Simulation summary

tetragonal ordered Zr₀.₇₅Hf₀.₂₅O₂ (space group P4̄m2, no. 115), +1% biaxial strain parallel to (001) by DFT (PBE) => calculated smallest valence-to-conduction band gap at the same k-point 4.035 eV
monoclinic ordered Hf₀.₇₅Zr₀.₂₅S₁.₅Se₀.₅ (space group Pm, no. 6), +1.5% biaxial strain parallel to (001) by r²SCAN+rVV10 => calculated smallest valence-to-conduction band gap at the same k-point 1.009 eV
monoclinic ordered W₀.₅Mo₀.₅Te₂ (space group Cm, no. 8), under an applied pressure of 2 GPa by DFT-LDA => calculated smallest valence-to-conduction band gap at the same k-point 0.915 eV
trigonal ordered In₀.₅Al₀.₅Sb (space group P3m1, no. 156), -0.5% biaxial strain parallel to (0001) by HSE06 hybrid DFT => calculated smallest valence-to-conduction band gap at the same k-point 1.034 eV
trigonal ordered Mg₀.₃₇₅Zn₀.₆₂₅S₀.₈₇₅Se₀.₁₂₅ (space group P3m1, no. 156), -2% biaxial strain parallel to (112̄0) by HSE06@PBE => calculated smallest valence-to-conduction band gap at the same k-point 2.849 eV
2H-SiC (space group P63mc), -2.25% uniaxial strain along [11-20], other dimensions held by GW (G0W0@PBEsol) => calculated smallest valence-to-conduction band gap at the same k-point 5.085 eV [expt.: unstrained SiC (3C, F-43m): smallest direct gap = 6.0 eV (298 K)]
trigonal Sn₂PbSeTe₂ (space group P3m1, no. 156) by HSE06 hybrid DFT => calculated smallest valence-to-conduction band gap at the same k-point 0.513 eV
orthorhombic AuAlH₄ (space group Cmmm, no. 65), in the AuGaH₄ lattice by r²SCAN+rVV10 (remark: doubtful: the gap is so narrow that the bands may be crossed or inverted) => calculated smallest valence-to-conduction band gap at the same k-point 1.116 eV